Calculated properties

Within r²SCAN, Rb₃SiTe₃ (space group C2/m) is found to have a bulk modulus of 15 GPa. Cr₃TaSe₈ (space group P6₃/mmc) was studied in r²SCAN, where its bulk modulus equals 27 GPa. Within r²SCAN, V₄MnCo₃ (space group Im3̄m) is found to have a bulk modulus of 212 GPa. Within r²SCAN+rVV10, CaSb4Te4 (space group P-3m1) is found to have a bulk modulus of 35 GPa.